compound & space group & case & method & remark & result & observed \\
\hline
tin bismuth telluride SnBi₄Te₇ & No. 164 & (0001) plane strained biaxially by +1.2% & GLLB-SC & - & calculated band-gap energy 0.63 eV & - \\
ordered Al₀.₆₂₅Ga₀.₃₇₅N & No. 81 & under biaxial strain of -3.6% in the (100) plane, other dimensions fixed & DFT (PBE) & - & mean nearest-neighbour distance 1.870 Å; shortest center-to-vertex distance in the Al coordination polyhedron 1.856 Å; longest Al–neighbour distance in the first coordination sphere 1.866 Å & - \\
Cd3MgSn2O8 & Pm & +1% biaxial strain in the (100) plane & PW91 & - & electron band mass 0.17 m0 & - \\
CuIn2 & C2/m & - & DFT (PBE) & - & density of states within about 0.2 eV of the Fermi energy 0.341 states/eV per atom; Fermi-surface average of v_F 10.76 10⁵ m/s & - \\
SnHfO4 & I41/a & on the lattice of SnGeO4 & LDA (VWN) & - & calculated band-gap energy 3.52 eV & - \\
SnCN₂ & No. 166 & - & optB88-vdW & - & wavenumber of the lowest-lying optical phonon at the Brillouin zone centre (negative if imaginary) 84.62 cm⁻¹ & - \\
copper bismuth oxide CuBiO₂ & No. 156 & external pressure of 4 GPa & PBE+D3 & - & volume per atom 16.1 Å3/atom & - \\
manganese copper cobalt germanide Mn₂CuCoGe₂ & No. 187 & -0.8% uniaxial deformation along [1-100] & DFT (PBE) & - & average Poisson strain 0.254 % & - \\
manganese zinc hafnium oxide MnZnHf₂O₆ & No. 146 & - & PET-OMat-S (machine-learned potential) & - & volume per atom 12.2 Å3/atom & - \\
ordered YSc₀.₅In₀.₅N₂ & No. 12 & - & PET-MAD-S 1.6+D3(BJ) (machine-learned potential) & - & E_form -1.61 eV/atom & - \\
antiperovskite Fe₃GaC & - & - & PBE+D2 & doubtful: it includes the strain energy of another functional's geometry & E_form -0.12 eV/atom & - \\
titanium niobium nitride Ti₆NbN₇ & No. 166 & -0.75% uniaxial deformation along [0001] & DFT (PBE) & - & lattice parameter a 3.022 Å; unit-cell edge length c 51.64 Å; density 5.833 g/cm^3; mean nearest-neighbour distance 2.126 Å; shortest center-to-vertex distance in the Ti coordination polyhedron 2.110 Å; longest Ti–neighbour distance in the first coordination sphere 2.128 Å & - \\
ordered In₀.₇₅Ga₀.₂₅As & No. 215 & - & DFT (LDA) & doubtful & wavenumber of the lowest-lying optical phonon at the Brillouin zone centre (negative if imaginary) 49.64 cm⁻¹ & - \\
NbWS₃Se & No. 156 & under biaxial strain of +2.4% in the (0001) plane, other dimensions fixed & rev-vdW-DF2 & doubtful: the average over energy may be far from the value at the Fermi level itself, and can even change the other way & density of states within about 0.2 eV of the Fermi energy 0.475 states/eV per atom & - \\
iron oxide Fe₂O₃ & No. 167 & - & DFT (PBEsol) & - & lattice parameter a 4.711 Å; unit-cell edge length c 13.21 Å; density 6.265 g/cm^3; mean nearest-neighbour distance 1.871 Å; shortest center-to-vertex distance in the O coordination polyhedron 1.871 Å; longest O–neighbour distance in the first coordination sphere 1.944 Å & Fe2O3 (α (hematite), R-3c): density 5.26 g/cm³ \\
mercury manganese sulfide HgMnS₂ & No. 8 & using the CdMnS₂ cell parameters & DFT (PBEsol) & - & calculated band-gap energy 0.48 eV & - \\